Calculated properties

At the r2SCAN+rVV10 level, thallium scandium telluride (TlScTe2) (R-3m, #166) shows a magnetization M of 0.00 μ_B/atom.

At the r2SCAN meta-GGA level, the (101) facet of La3CuAs2Te2 (Fdd2, #43) shows a specific surface energy of 0.76 J/m².

At the r2SCANh level, Ga4Al6BiSb7As2 (P1, #1) shows an ε_∞ of 11.16, a lowest zone-center optical phonon frequency of 56 1/cm and a highest zone-centre vibrational frequency including the LO shift of 348 1/cm.

At the r2SCAN+U level, SrLaTiMoO6 (Pc, #7) shows a heat of formation of -3.20 eV atom⁻¹.

At the r2SCAN+rVV10 level, GaGeSiP (Pmn21, #31) shows a heat of formation of -0.24 eV atom⁻¹.

At the r2SCAN meta-GGA level, the In-Ga compound In5Ga2 (Ibam, #72) shows a crystallographic density D_x of 7.02 g/cm³, a cohesive energy (E_coh) of 2.48 eV atom⁻¹ and a D(E_F) of 0.42 per eV per atom.

According to a calculation of effective masses (r2SCAN on HSE06's structure, without spin-orbit coupling), Cs2Zn3Se4 (Ibam) has a splitting between the top two valence bands at the VBM of 0.02 eV.

According to r2SCAN meta-GGA, Li2TiS3 (C2/c) has a crystallographic density D_x of 2.66 g/cm³, an energy above the convex hull of competing phases of -40 meV/atom and a cohesive energy (E_coh) of 4.34 eV atom⁻¹.

According to r2SCAN+U, silver copper oxide (AgCu3O2) (Ibam, #72) has a crystallographic density D_x of 6.50 g/cm³ and an energy above the convex hull of competing phases of 72 meV/atom.

According to r2SCAN meta-GGA, calcium scandium oxide (Ca3Sc4O8) (C2/m, #12) has a spectral width of the transparent region above the lowest plasmon frequency of 3.17 eV, a width of the spectral range with hyperbolic behavior of 0.11 eV, a chroma in the L*a*b* color space of 53, a CIE 1976 lightness (L*) of 40, an a* of 41 and a colour coordinate b* of 34.

According to r2SCAN+rVV10, GaAlTeSe (P63mc, #186) has a crystallographic density D_x of 4.56 g/cm³, an energy above the convex hull of competing phases of 42 meV/atom and a cohesive energy (E_coh) of 3.59 eV atom⁻¹.

At the r2SCAN meta-GGA level, tantalum boride (Ta16B15) (Cmm2, #35) shows a magnetization M of 0.00 μ_B/atom.

According to r2SCAN meta-GGA, V2GeC (P63/mmc) has a current spin polarization P (majority minus minority) of 0.00 %, a lowest plasma frequency ω_p along any direction of 4.19 eV, a highest Drude plasma frequency along any direction of 4.26 eV, a ρλ figure of merit of 11.5 10⁻¹⁶ Ω m², a best-axis ρλ product of 10.8 10⁻¹⁶ Ω m² and a resistivity–mean free path product along the least favorable axis of 11.9 10⁻¹⁶ Ω m².

According to r2SCAN meta-GGA, the (10-12) facet of Th-Au-Sn compound ThAu2Sn (P63/mmc, #194) has a specific surface energy of 1.04 J/m².

At the r2SCAN meta-GGA level, the (0001) facet of C40 vanadium disilicide shows a work function of 4.05 eV. Experiment gives VSi2 (P6222) a work function of 3.2 eV (298 K).

According to HSE06 hybrid DFT, AgAsS2 (R-3, #148) (temperature: 300) has a lattice part of the thermal conductivity parallel to c at 300 K (Boltzmann transport theory, HSE06 hybrid DFT) of 0.45 W/(m·K).